| compound | space group | case | theory | remark | ¹⁴N nuclear quadrupole coupling constant [MHz] | Voronoi atomic spin population ρ [electrons] |
|---|---|---|---|---|---|---|
| wurtzite AlN | P63mc | C on N's site next to Ca on Al's site, charge +1, spin 1/2, about Cs symmetry, nucleus: N with 4 Al at 1.87 to 1.90 Å, 5.18 Å from the atom with the most spin | r²SCAN on HSE06 geometries | this charge is never the stable one | 0.38 | -0.052 |